Relaxed structures from a DFT study of Ba on Ga's site in Ga3AlAs4 (P-43m)

They can include metastable forms and reference structures, such as a clean host or a free molecule. Learned potentials proposed many of the starting structures, and made any amorphous part.

A periodic cell (Al6As24BaGa17, charge -1), relaxed in r2SCAN:
48
Lattice="-5.6712 -5.6712 5.6712 -5.6712 5.6712 5.6712 -5.6712 0 -11.3425" pbc="T T T"
Ga -8.498 -0.083 -8.417
As -9.876 4.181 -7.13
As -9.937 -1.475 -6.988
As -7.114 1.235 -6.969
Ga -8.499 2.712 -5.661
Al -11.249 5.597 -5.679
Ga -8.458 -2.942 -5.621
Al -5.649 -0.086 -5.62
As -9.794 -4.441 -4.295
As -4.198 1.36 -4.26
As -7.071 -1.468 -4.196
As -9.934 1.365 -4.198
As -12.73 4.243 -4.238
Ba -11.668 -2.343 -3.187
Ga -5.654 -2.822 -2.77
Ga -8.441 -0.013 -2.756
Ga -2.791 -0.024 -2.823
Ga -11.314 2.826 -2.828
As -4.224 -1.402 -1.381
As -12.689 1.39 -1.416
As -7.007 1.445 -1.424
As -9.887 4.226 -1.408
As -9.713 -1.307 -1.182
Al -5.643 0.004 0.024
Ga -8.469 2.819 -0.008
Ga -8.412 -2.863 0.068
Al -11.264 0.011 0.073
As -12.734 -1.489 1.374
As -4.199 1.376 1.443
As -7.05 4.296 1.351
As -7.063 -1.385 1.475
As -9.916 1.482 1.467
Ga -11.315 -2.866 2.746
Ga -5.629 2.895 2.721
Ga -14.098 -0.082 2.835
Ga -8.507 0.032 2.84
Ga -5.708 -2.771 2.907
As -9.969 -1.452 4.149
As -7.051 1.55 4.133
As -7.039 -4.295 4.281
As -12.72 1.391 4.267
Ga -8.572 -2.88 5.579
Al -5.685 0.132 5.559
Al -11.261 0.019 5.651
Ga -8.478 2.839 5.686
As -7.81 -0.71 6.374
As -10.001 1.538 7.135
Ga -8.592 0.112 8.533

A periodic cell (Al6As24BaGa17, charge +1), relaxed in r2SCAN with forces of up to 0.12 eV/Å left:
48
Lattice="-5.6712 -5.6712 5.6712 -5.6712 5.6712 5.6712 -5.6712 0 -11.3425" pbc="T T T"
As -7.433 0.883 -6.557
Al -11.195 0.123 -5.785
Ga -8.496 -2.91 -5.6
Al -5.499 -0.137 -5.528
Ga -8.572 2.822 -5.504
As -12.688 4.255 -4.263
As -9.901 -4.283 -4.205
As -7.074 -1.469 -4.184
As -9.952 1.397 -4.126
Ga -5.677 2.796 -2.878
Ba -12.342 -2.809 -2.839
Ga -2.792 -0.013 -2.835
Ga -11.367 2.85 -2.766
Ga -8.464 -0.037 -2.746
As -15.514 -1.45 -1.455
As -9.905 -1.432 -1.419
As -4.213 -1.411 -1.424
As -12.732 1.404 -1.38
As -7.023 1.416 -1.397
As -9.86 4.227 -1.424
Ga -8.487 -2.794 -0.029
Al -16.884 0.003 0.008
Al -11.231 -0.007 -0.003
Al -5.599 0.007 0.004
Ga -8.451 2.824 -0.007
As -9.849 -4.238 1.437
As -12.7 -1.425 1.397
As -7.076 -1.366 1.392
As -4.162 1.442 1.435
As -9.899 1.465 1.42
As -7.049 4.277 1.386
Ga -5.761 -2.807 2.816
Ga -2.879 -0.167 2.839
Ga -14.138 -0.013 2.805
Ga -8.486 0.038 2.791
Ga -5.635 2.886 2.775
Ga -11.319 2.797 2.89
As -9.966 -1.382 4.149
As -7.05 1.482 4.184
As -7.036 -4.287 4.257
As -4.276 -1.527 4.273
As -12.754 1.402 4.267
Ga -8.567 -2.834 5.491
Al -11.316 0.02 5.649
Ga -8.457 2.872 5.656
As -7.489 -0.863 6.542
As -9.977 1.53 7.057
Ga -8.594 0.189 8.511

A periodic cell (Al6As24BaGa17, charge +3), relaxed in r2SCAN with forces of up to 0.11 eV/Å left:
48
Lattice="-5.6712 -5.6712 5.6712 -5.6712 5.6712 5.6712 -5.6712 0 -11.3425" pbc="T T T"
Ga -8.471 -0.107 -8.429
As -7.041 1.327 -7.129
As -9.843 4.179 -7.07
Ga -8.553 -3.04 -5.666
Al -5.748 -0.1 -5.692
Ga -8.451 2.634 -5.679
Al -11.267 5.572 -5.65
As -7.167 -1.493 -4.27
As -9.963 -4.346 -4.219
As -4.292 1.246 -4.187
As -9.977 1.299 -4.194
As -12.76 4.206 -4.248
Ga -5.725 -2.737 -2.779
Ba -11.336 -1.888 -2.836
Ga -2.834 -0.144 -2.835
Ga -8.292 0.078 -2.791
Ga -11.335 2.822 -2.837
As -12.696 1.298 -1.483
As -4.276 -1.416 -1.369
As -6.967 1.554 -1.394
As -9.917 4.211 -1.422
As -9.195 -1.098 -0.671
Ga -8.535 -3.329 -0.063
Al -5.668 0.032 -0.03
Ga -8.496 2.864 -0.01
Al -11.291 0.096 0.197
As -7.384 -1.246 1.178
As -12.698 -1.484 1.396
As -7.061 4.255 1.375
As -4.325 1.269 1.55
As -9.949 1.597 1.5
Ga -11.24 -2.846 2.804
Ga -14.205 -0.104 2.758
Ga -8.506 0.198 2.83
Ga -5.611 2.931 2.781
Ga -5.751 -2.854 2.881
As -12.685 1.276 4.123
As -7.049 -4.423 4.187
As -7.068 1.596 4.168
As -4.308 -1.481 4.281
As -9.636 -1.246 4.479
Al -5.727 0.097 5.475
Ga -8.478 -3.33 5.738
Al -11.348 0.029 5.7
Ga -8.515 2.862 5.683
As -7.825 -1.1 6.348
As -10.043 1.548 7.066
Ga -8.716 0.077 8.466

A periodic cell (Al6As24BaGa17, atomic moments summing to 0.6 μB), relaxed in r2SCAN with forces of up to 0.21 eV/Å left:
48
Lattice="-5.6712 -5.6712 5.6712 -5.6712 5.6712 5.6712 -5.6712 0 -11.3425" pbc="T T T"
As -7.499 0.864 -6.546
Al -11.223 0.111 -5.772
Ga -8.485 -2.891 -5.602
Al -5.551 -0.12 -5.55
Ga -8.588 2.816 -5.535
As -12.699 4.256 -4.26
As -9.885 -4.295 -4.224
As -7.041 -1.488 -4.168
As -9.959 1.406 -4.131
Ga -5.674 2.815 -2.894
Ba -12.248 -2.791 -2.82
Ga -8.446 -0.026 -2.771
Ga -2.8 -0.016 -2.838
Ga -11.368 2.843 -2.769
As -15.525 -1.441 -1.466
As -9.859 -1.399 -1.388
As -4.211 -1.421 -1.415
As -12.738 1.406 -1.379
As -7.018 1.425 -1.407
As -9.873 4.233 -1.42
Ga -8.474 -2.802 -0.009
Al -16.893 -0.005 0.002
Al -11.236 0.005 0.008
Al -5.602 0.007 0.001
Ga -8.457 2.827 -0.008
As -9.863 -4.249 1.427
As -12.717 -1.429 1.38
As -7.07 -1.369 1.406
As -4.17 1.436 1.428
As -9.894 1.462 1.435
As -7.05 4.288 1.373
Ga -5.754 -2.815 2.83
Ga -2.885 -0.151 2.844
Ga -14.138 -0.021 2.807
Ga -8.471 0.044 2.814
Ga -5.638 2.895 2.757
Ga -11.322 2.79 2.908
As -9.962 -1.396 4.146
As -7.016 1.5 4.17
As -7.05 -4.291 4.259
As -4.288 -1.525 4.272
As -12.75 1.39 4.276
Ga -8.563 -2.833 5.515
Al -11.302 0.016 5.65
Ga -8.447 2.85 5.654
As -7.531 -0.852 6.519
As -9.978 1.525 7.07
Ga -8.578 0.163 8.499

A periodic cell (Al6As24BaGa17, charge +2, atomic moments summing to 0.5 μB), relaxed in r2SCAN with forces of up to 0.12 eV/Å left:
48
Lattice="-5.6712 -5.6712 5.6712 -5.6712 5.6712 5.6712 -5.6712 0 -11.3425" pbc="T T T"
Ga -8.499 -0.078 -8.509
As -7.11 1.281 -7.109
As -9.91 4.18 -7.073
Ga -8.565 -2.998 -5.677
Al -5.76 -0.118 -5.696
Ga -8.508 2.65 -5.703
Al -11.317 5.615 -5.671
As -9.996 -4.305 -4.249
As -7.163 -1.507 -4.244
As -4.349 1.246 -4.197
As -9.93 1.297 -4.161
Ga -5.717 -2.758 -2.753
Ga -2.859 -0.105 -2.815
Ga -8.265 0.074 -2.759
Ga -11.348 2.808 -2.85
Ba -11.232 -1.958 -2.572
As -12.678 1.328 -1.422
As -6.96 1.58 -1.428
As -9.935 4.215 -1.443
As -4.273 -1.424 -1.346
As -9.118 -1.076 -0.587
Ga -8.539 -3.341 -0.034
Al -5.628 0.099 -0.035
Ga -8.501 2.869 -0.025
Al -11.275 0.12 0.252
As -7.298 -1.232 1.209
As -12.771 -1.48 1.316
As -7.089 4.254 1.397
As -4.241 1.395 1.457
As -9.906 1.598 1.539
Ga -11.299 -2.764 2.729
Ga -14.233 -0.078 2.726
Ga -5.737 -2.936 2.813
Ga -5.65 2.878 2.78
Ga -8.525 0.111 2.874
As -12.698 1.26 4.143
As -7.116 -4.337 4.219
As -4.301 -1.494 4.191
As -9.907 -1.416 4.168
As -7.056 1.489 4.217
Ga -8.606 -2.972 5.552
Al -11.326 -0.079 5.636
Al -5.628 0.04 5.556
Ga -8.5 2.82 5.677
As -7.533 -1.08 6.613
As -9.985 1.424 7.031
As -7.091 4.203 7.073
Ga -8.624 0.043 8.54

A periodic cell (Al6As24BaGa17, atomic moments summing to 0.6 μB), relaxed in r2SCAN with forces of up to 0.20 eV/Å left:
48
Lattice="-5.6712 -5.6712 5.6712 -5.6712 5.6712 5.6712 -5.6712 0 -11.3425" pbc="T T T"
As -7.605 0.897 -6.678
Ga -8.559 -2.892 -5.669
Al -5.692 -0.133 -5.596
Ga -8.667 2.832 -5.624
As -9.977 -4.285 -4.3
As -7.105 -1.516 -4.197
As -10.045 1.426 -4.208
Ga -2.876 -0.009 -2.879
Ga -8.415 0.118 -2.942
Ga -11.417 2.859 -2.793
Ga -5.681 -2.821 -2.718
Ba -11.369 -2.744 -1.971
As -7.018 1.516 -1.474
As -9.934 4.268 -1.452
As -4.269 -1.375 -1.392
As -12.804 1.407 -1.439
As -9.386 -0.821 -0.945
Al -5.688 0.047 -0.011
Ga -8.501 2.865 -0.039
Ga -8.385 -2.817 0.07
Al -11.352 0.183 0.092
As -12.743 -1.429 1.337
As -9.951 -4.231 1.357
As -4.275 1.456 1.39
As -7.097 4.272 1.39
As -7.01 -1.401 1.484
As -9.915 1.54 1.489
Ga -2.975 -0.112 2.742
Ga -14.214 0.002 2.722
Ga -11.291 -2.759 2.792
Ga -8.485 0.042 2.816
Ga -5.688 2.856 2.808
Ga -5.691 -2.903 2.876
As -7.15 -4.29 4.229
As -9.911 -1.365 4.208
As -12.798 1.383 4.236
As -7.088 1.462 4.225
As -4.326 -1.493 4.256
Ga -8.523 -2.806 5.621
Al -11.353 0.002 5.647
Al -5.728 -0.001 5.629
Ga -8.519 2.845 5.653
As -7.125 -1.403 6.99
As -9.96 1.438 7.054
As -7.099 4.252 7.061
Ga -8.515 -0.005 8.393
As -9.933 -1.406 9.865
Al -11.346 -0.006 11.3

A periodic cell (Al6As24BaGa17, charge -1), relaxed in r2SCAN:
48
Lattice="-5.6712 -5.6712 5.6712 -5.6712 5.6712 5.6712 -5.6712 0 -11.3425" pbc="T T T"
As -7.243 1.161 -7.034
Ga -8.503 -2.955 -5.696
Al -5.736 -0.098 -5.678
Ga -8.555 2.717 -5.742
As -9.923 -4.358 -4.347
As -9.981 1.383 -4.274
As -4.281 1.374 -4.317
As -7.109 -1.502 -4.23
Ga -2.861 -0.03 -2.877
Ga -8.405 0.096 -2.893
Ga -11.35 2.824 -2.865
Ga -5.686 -2.788 -2.747
Ba -11.14 -2.331 -2.422
As -12.731 1.365 -1.495
As -6.988 1.534 -1.505
As -9.926 4.246 -1.467
As -4.263 -1.384 -1.38
As -9.193 -0.737 -0.754
Ga -8.502 2.839 -0.058
Al -5.73 0.018 -0.014
Ga -8.416 -2.89 0.058
Al -11.301 0.136 0.089
As -12.739 -1.471 1.281
As -7.097 4.271 1.348
As -4.269 1.396 1.371
As -7.022 -1.456 1.487
As -9.927 1.548 1.503
Ga -11.287 -2.765 2.728
Ga -14.186 -0.058 2.703
Ga -5.659 2.869 2.74
Ga -2.912 -0.101 2.795
Ga -8.471 0.038 2.803
Ga -5.675 -2.878 2.884
As -7.115 -4.319 4.225
As -9.925 -1.382 4.158
As -12.788 1.37 4.195
As -7.059 1.491 4.167
As -4.265 -1.502 4.262
Ga -8.578 -2.87 5.554
Al -11.346 0 5.613
Al -5.714 0.013 5.559
Ga -8.507 2.815 5.647
Al -5.656 5.614 5.616
As -7.274 -1.303 6.789
As -9.976 1.439 7.055
As -7.093 4.228 7.051
Ga -8.542 -0.009 8.381
As -9.912 -1.452 9.845

A periodic cell (Al6As24BaGa17, charge -1), relaxed in r2SCAN:
48
Lattice="-5.6712 -5.6712 5.6712 -5.6712 5.6712 5.6712 -5.6712 0 -11.3425" pbc="T T T"
As -9.934 -1.508 -7.035
As -7.169 1.214 -7.034
Al -5.716 -0.1 -5.657
Ga -8.533 2.7 -5.711
Al -11.308 5.596 -5.681
Ga -8.503 -2.966 -5.643
As -9.908 -4.382 -4.286
As -4.269 1.34 -4.278
As -7.098 -1.502 -4.208
As -9.969 1.365 -4.24
Ga -2.841 -0.047 -2.846
Ga -8.403 0.06 -2.844
Ga -11.347 2.811 -2.838
Ga -5.673 -2.8 -2.734
Ba -11.31 -2.196 -2.667
As -12.731 1.361 -1.45
As -6.99 1.489 -1.463
As -4.247 -1.403 -1.356
As -9.92 4.218 -1.43
As -9.32 -0.881 -0.818
Al -5.707 -0.01 0.023
Ga -8.505 2.798 -0.025
Ga -8.439 -2.932 0.067
Al -11.313 0.082 0.115
As -12.754 -1.496 1.33
As -4.259 1.369 1.425
As -7.096 4.262 1.353
As -7.057 -1.461 1.492
As -9.94 1.508 1.516
Ga -11.299 -2.806 2.749
Ga -5.67 2.871 2.745
Ga -14.168 -0.081 2.764
Ga -8.491 0.01 2.83
Ga -5.7 -2.844 2.907
Ga -2.879 -0.1 2.861
As -9.939 -1.432 4.176
As -12.769 1.36 4.224
As -7.06 1.493 4.165
As -4.243 4.192 4.206
As -7.087 -4.334 4.259
Ga -8.586 -2.93 5.58
Al -11.328 -0.015 5.634
Al -5.699 0.042 5.559
Ga -8.503 2.794 5.678
As -7.502 -1.081 6.631
As -10.006 1.461 7.1
As -7.093 4.215 7.085
Ga -8.6 0.036 8.463

A periodic cell (Al6As24BaGa17, charge -1), relaxed in r2SCAN with forces of up to 0.10 eV/Å left:
48
Lattice="-5.6712 -5.6712 5.6712 -5.6712 5.6712 5.6712 -5.6712 0 -11.3425" pbc="T T T"
As -7.537 0.867 -6.563
Al -11.267 0.082 -5.742
Ga -8.489 -2.887 -5.614
Al -5.605 -0.097 -5.586
Ga -8.59 2.804 -5.571
As -9.874 -4.322 -4.26
As -12.712 4.257 -4.251
As -7.03 -1.5 -4.168
As -9.964 1.416 -4.146
Ba -12.043 -2.721 -2.757
Ga -8.433 -0.006 -2.797
Ga -2.811 -0.024 -2.845
Ga -11.359 2.837 -2.776
As -4.217 -1.425 -1.402
As -12.737 1.41 -1.389
As -7.011 1.44 -1.429
As -9.88 4.245 -1.417
As -9.785 -1.33 -1.325
Ga -8.456 -2.809 0.012
Al -16.914 -0.019 -0.009
Al -11.244 0.024 0.026
Al -5.621 0.008 0
Ga -8.467 2.822 -0.014
As -9.871 -4.267 1.405
As -12.725 -1.44 1.369
As -7.056 -1.386 1.429
As -4.191 1.426 1.415
As -7.059 4.29 1.356
As -9.896 1.466 1.455
Ga -5.651 2.89 2.744
Ga -11.328 -2.845 2.76
Ga -2.889 -0.124 2.849
Ga -14.14 -0.023 2.797
Ga -8.466 0.037 2.826
Ga -5.741 -2.825 2.855
Ga -11.327 2.793 2.917
As -9.958 -1.417 4.143
As -7.009 1.506 4.169
As -7.072 -4.298 4.258
As -4.3 -1.516 4.273
As -12.751 1.382 4.277
Ga -8.555 -2.83 5.545
Al -11.294 0.009 5.643
Ga -8.453 2.836 5.664
As -7.564 -0.865 6.525
As -9.991 1.515 7.087
Ga -8.571 0.134 8.488
As -9.878 -1.445 9.865

A periodic cell (Al6As24BaGa17, charge +1), relaxed in r2SCAN with forces of up to 0.20 eV/Å left:
48
Lattice="-5.6712 -5.6712 5.6712 -5.6712 5.6712 5.6712 -5.6712 0 -11.3425" pbc="T T T"
Ga -8.466 -0.064 -8.469
As -9.893 -1.488 -7.066
As -7.063 1.332 -7.099
Al -5.713 -0.07 -5.679
Ga -8.501 2.677 -5.702
Al -11.302 5.612 -5.658
Ga -8.515 -2.986 -5.642
As -12.748 4.204 -4.254
As -9.958 -4.317 -4.24
As -7.097 -1.497 -4.238
As -9.951 1.323 -4.211
As -4.278 1.331 -4.232
Ga -5.677 -2.817 -2.763
Ba -11.354 -1.896 -2.816
Ga -2.831 -0.059 -2.835
Ga -8.356 0.038 -2.804
Ga -11.341 2.798 -2.835
As -12.728 1.325 -1.455
As -4.245 -1.423 -1.382
As -6.996 1.466 -1.399
As -9.932 4.207 -1.42
As -9.423 -1.085 -0.853
Al -5.655 -0.018 0.024
Ga -8.499 2.828 -0.026
Ga -8.393 -3.027 0.13
Al -11.351 0.066 0.167
As -12.793 -1.488 1.386
As -4.243 1.359 1.447
As -7.089 4.247 1.384
As -7.056 -1.41 1.479
As -9.904 1.495 1.483
Ga -11.321 -2.826 2.775
Ga -14.223 -0.056 2.787
Ga -8.5 0.016 2.832
Ga -5.658 2.852 2.763
Ga -5.688 -2.832 2.887
As -7.063 -4.332 4.233
As -9.954 -1.408 4.174
As -12.761 1.352 4.217
As -7.099 1.482 4.194
As -4.247 4.176 4.247
Ga -8.619 -3.004 5.528
Al -5.654 0.051 5.518
Al -11.349 -0.025 5.643
Ga -8.505 2.823 5.692
As -7.568 -1.094 6.552
As -10.009 1.463 7.065
Ga -8.654 0.039 8.48

A periodic cell (Al6As24BaGa17, atomic moments summing to 0.5 μB), relaxed in r2SCAN with forces of up to 0.19 eV/Å left:
48
Lattice="-5.6712 -5.6712 5.6712 -5.6712 5.6712 5.6712 -5.6712 0 -11.3425" pbc="T T T"
Ga -8.493 -0.073 -8.482
As -7.091 1.285 -7.079
As -9.895 -1.48 -7.047
Al -5.696 -0.076 -5.672
Ga -8.502 2.693 -5.713
Al -11.293 5.614 -5.674
Ga -8.498 -2.968 -5.639
As -9.923 -4.342 -4.254
As -4.261 1.347 -4.257
As -12.745 4.213 -4.263
As -7.088 -1.483 -4.232
As -9.942 1.343 -4.228
Ga -5.665 -2.795 -2.759
Ba -11.41 -1.995 -2.819
Ga -8.368 0.047 -2.817
Ga -2.822 -0.043 -2.849
Ga -11.329 2.815 -2.845
As -12.72 1.352 -1.455
As -4.23 -1.405 -1.381
As -6.982 1.478 -1.429
As -9.914 4.211 -1.422
As -9.413 -1.037 -0.888
Al -5.662 -0.01 0.018
Ga -8.489 2.813 -0.027
Ga -8.39 -2.972 0.106
Al -11.319 0.074 0.133
As -12.773 -1.476 1.351
As -4.243 1.374 1.436
As -7.081 4.266 1.354
As -7.045 -1.422 1.48
As -9.915 1.505 1.492
Ga -11.314 -2.809 2.749
Ga -5.652 2.884 2.744
Ga -14.185 -0.065 2.787
Ga -8.496 0.014 2.824
Ga -5.683 -2.808 2.896
As -7.058 -4.32 4.237
As -9.949 -1.427 4.164
As -12.749 1.37 4.215
As -7.071 1.503 4.155
As -4.228 4.197 4.224
Ga -8.598 -2.965 5.547
Al -5.661 0.075 5.52
Al -11.323 -0.009 5.628
Ga -8.489 2.817 5.671
As -7.609 -0.989 6.51
As -10.008 1.489 7.074
Ga -8.634 0.069 8.474

A periodic cell (Al6As24BaGa17, charge +2, atomic moments summing to 0.5 μB), relaxed in r2SCAN with forces of up to 0.15 eV/Å left:
48
Lattice="-5.6712 -5.6712 5.6712 -5.6712 5.6712 5.6712 -5.6712 0 -11.3425" pbc="T T T"
As -7.448 0.877 -6.557
Ga -8.5 -2.893 -5.615
Al -5.499 -0.136 -5.542
Ga -8.597 2.811 -5.515
As -12.693 4.256 -4.265
As -9.89 -4.238 -4.181
As -7.051 -1.489 -4.208
As -9.977 1.391 -4.137
Ga -5.67 2.803 -2.881
Ba -12.338 -2.746 -2.765
Ga -8.411 -0.003 -2.831
Ga -2.791 -0.025 -2.829
Ga -11.374 2.856 -2.77
As -15.531 -1.435 -1.442
As -4.218 -1.418 -1.432
As -12.757 1.407 -1.405
As -7.023 1.424 -1.401
As -9.865 4.223 -1.432
As -9.74 -1.334 -1.309
Ga -8.429 -2.876 0.013
Al -16.908 0.027 0.029
Al -11.317 0.004 0.007
Al -5.599 0.005 -0.003
Ga -8.456 2.826 -0.015
As -9.859 -4.252 1.446
As -12.733 -1.442 1.401
As -7.07 -1.362 1.403
As -9.892 1.441 1.395
As -4.17 1.442 1.435
As -7.054 4.271 1.39
Ga -5.756 -2.827 2.809
Ga -2.878 -0.156 2.828
Ga -14.151 -0.008 2.814
Ga -8.495 0.027 2.795
Ga -5.638 2.886 2.78
Ga -11.31 2.783 2.883
As -9.961 -1.393 4.155
As -7.061 1.48 4.177
As -7.042 -4.284 4.255
As -4.278 -1.524 4.254
As -12.731 1.376 4.256
Ga -8.561 -2.845 5.504
Al -5.54 0.113 5.541
Ga -8.457 2.873 5.649
Al -11.309 0 5.654
As -7.491 -0.878 6.545
As -9.979 1.529 7.042
Ga -8.618 0.182 8.495

A periodic cell (Al12As48BaGa35, charge +1), relaxed in r2SCAN:
96
Lattice="5.6712 11.3425 5.6712 5.6712 5.6712 -11.3425 -5.6712 11.3425 -5.6712" pbc="T T T"
As 1.403 18.457 -15.572
Ga 0.004 14.176 -14.161
Ga 2.844 22.662 -14.118
As 4.245 12.764 -12.761
As 1.449 15.61 -12.791
As 4.252 18.436 -12.756
Ga 2.809 19.885 -11.386
Ga -2.84 14.156 -11.311
Ga 2.837 14.205 -11.336
Al 5.66 17.022 -11.337
Al 5.669 22.686 -11.336
Al 0.11 16.884 -11.198
As 3.865 10.477 -10.477
As 7.126 12.786 -9.874
As 1.313 12.864 -9.948
As 4.255 15.604 -9.912
As 7.075 18.429 -9.921
As 1.446 18.454 -9.904
As 4.224 21.274 -9.947
As -1.438 15.555 -9.848
Ga 5.605 19.834 -8.555
Ba 4.674 8.505 -8.516
Ga -2.829 11.344 -8.487
Ga 2.749 11.527 -8.533
Ga 5.674 14.197 -8.493
Ga 2.841 17.012 -8.482
Ga 0.003 19.835 -8.481
Ga 2.826 22.688 -8.516
Ga -0.038 14.186 -8.422
As 6.981 21.303 -7.18
As 1.467 9.916 -7.123
As 7.07 9.914 -7.124
As -1.408 12.736 -7.053
As 4.281 12.758 -7.075
As 1.417 15.606 -7.066
As 7.105 15.607 -7.074
As 4.26 18.428 -7.068
As 1.421 21.276 -7.087
As 4.238 24.112 -7.088
As 3.831 6.565 -6.538
Ga 8.412 19.872 -5.844
Ga -2.831 8.526 -5.678
Al 0.038 11.335 -5.667
Al 5.745 11.317 -5.684
Ga 2.843 14.18 -5.664
Ga 8.519 14.176 -5.66
Al 5.695 17.016 -5.661
Ga 2.831 19.846 -5.668
Al 5.637 22.694 -5.669
Al -5.592 11.359 -5.649
Ga -2.824 14.125 -5.615
Al -0.004 17.003 -5.644
Ga 2.74 8.516 -5.509
As -1.405 9.94 -4.269
As 1.413 18.434 -4.257
As 1.329 7.054 -4.162
As 4.274 9.931 -4.238
As 1.426 12.766 -4.249
As 7.073 12.777 -4.245
As -1.42 15.597 -4.235
As 4.258 15.611 -4.249
As 9.949 15.609 -4.246
As 7.131 18.461 -4.238
As 4.248 21.269 -4.247
Ga -2.829 11.39 -2.884
Ga -0.004 2.844 -2.838
Ga 2.842 5.663 -2.792
Ga -0.03 8.568 -2.816
Ga 2.819 11.332 -2.828
Ga 5.609 14.127 -2.84
Ga -0.004 14.178 -2.823
Ga 8.406 16.858 -2.817
Ga 2.826 17.017 -2.834
Ga 0.006 19.845 -2.835
Ga 5.662 19.851 -2.835
As 1.454 4.208 -1.412
As 4.258 7.091 -1.394
As 1.414 9.928 -1.393
As 4.225 12.736 -1.392
As 6.992 15.512 -1.375
As 1.416 15.604 -1.411
As -1.4 18.445 -1.407
As 4.251 18.436 -1.419
As 1.412 21.264 -1.432
Al 0.168 5.779 -0.09
Ga 2.846 8.513 0.025
Al 5.675 11.334 0.009
Ga 2.815 14.177 0.009
Al 5.638 17.015 0.004
As 4.261 9.936 1.427
As 7.081 12.75 1.433
As 4.239 15.601 1.42
As 1.415 18.455 1.405
Ga 2.839 11.348 2.839
Ga 2.821 17.026 2.814
As 4.277 12.758 4.266

A periodic cell (Al12As48BaGa35, charge -1), relaxed in r2SCAN with forces of up to 0.13 eV/Å left:
96
Lattice="5.6712 11.3425 5.6712 5.6712 5.6712 -11.3425 -5.6712 11.3425 -5.6712" pbc="T T T"
Ga -0.005 14.197 -14.186
Ga 2.881 22.709 -14.122
As 1.41 15.618 -12.768
Al 0.019 11.361 -11.36
Ga 2.814 14.194 -11.362
Al -0.02 16.979 -11.303
Ga 2.854 19.852 -11.326
As 3.509 10.674 -10.67
As 7.083 12.735 -9.914
As 1.307 12.889 -9.919
As -1.474 15.619 -9.896
As 4.247 15.599 -9.935
As 1.416 18.425 -9.926
As 4.248 21.282 -9.943
Ba 5.256 8.953 -8.885
Ga 5.618 19.837 -8.575
Ga 2.816 5.634 -8.451
Ga 0.004 8.518 -8.52
Ga -2.818 11.357 -8.523
Ga 2.718 11.471 -8.516
Ga 5.663 14.178 -8.516
Ga -0.062 14.261 -8.499
Ga 2.83 17.012 -8.504
Ga 2.835 22.7 -8.512
Ga 8.486 22.704 -8.515
As 6.987 21.25 -7.197
As 1.445 9.91 -7.094
As 4.271 12.746 -7.082
As -1.379 12.769 -7.127
As 1.413 15.606 -7.08
As 7.083 15.597 -7.09
As 4.255 18.428 -7.098
As 1.415 21.276 -7.093
As 4.251 24.117 -7.089
As 4.168 6.941 -6.955
As 7.229 10.053 -6.935
Ga 8.403 19.852 -5.781
Al -0.013 5.685 -5.658
Al 0.026 11.361 -5.712
Ga -2.809 14.111 -5.681
Ga 2.838 14.176 -5.676
Ga 8.517 14.194 -5.663
Al -0.01 17.006 -5.67
Al 5.679 17.024 -5.672
Ga 2.842 19.853 -5.683
Ga 2.829 8.441 -5.644
Al 5.731 11.376 -5.622
As 4.26 9.923 -4.273
As -1.387 9.952 -4.321
As -4.134 12.617 -4.343
As 1.421 12.759 -4.257
As -1.432 15.596 -4.257
As 4.251 15.607 -4.263
As 9.928 15.624 -4.259
As 1.416 18.427 -4.28
As 4.267 21.282 -4.278
As 1.375 7.1 -4.223
As 7.083 12.821 -4.208
As 7.105 18.426 -4.242
Ga -0.001 8.587 -2.903
Ga -2.794 11.308 -2.86
Ga 0.025 19.864 -2.874
Ga -0.011 2.85 -2.832
Ga 2.792 5.684 -2.816
Ga 5.669 8.507 -2.843
Ga 2.843 11.329 -2.845
Ga -0.007 14.18 -2.843
Ga 5.64 14.195 -2.808
Ga 2.832 17.023 -2.846
As -1.427 7.22 -1.536
As 1.434 21.256 -1.475
As 1.403 4.243 -1.38
As 4.248 7.086 -1.417
As 1.418 9.93 -1.427
As -1.415 12.754 -1.421
As 4.234 12.755 -1.418
As 1.411 15.606 -1.424
As 7.037 15.585 -1.396
As 4.258 18.434 -1.429
As -1.373 18.489 -1.427
Al -0.031 5.81 -0.132
Ga 2.822 8.495 -0.002
Al 0 11.336 -0.013
Al 5.665 11.35 -0.007
Ga 2.822 14.181 -0.001
Ga 8.493 14.186 0.001
Al -0.003 17.03 -0.011
Ga 2.84 19.863 -0.025
Al 0.059 22.652 -0.028
As 4.246 9.929 1.398
As 1.411 12.747 1.404
As 7.078 12.765 1.416
As 4.237 15.606 1.416
As 1.413 18.453 1.397
Ga 2.837 11.342 2.836
As 4.267 12.753 4.264
